DFT results

Crystal & Space group & Theory & Mean Bader charge (K) [e] & Mean Bader charge (Mn) [e] & Mean Bader charge (S) [e] \\
\hline
Mn2K3S4 & C2/c & r2SCAN+rVV10 & 0.81 & 1.19 & -1.20 \\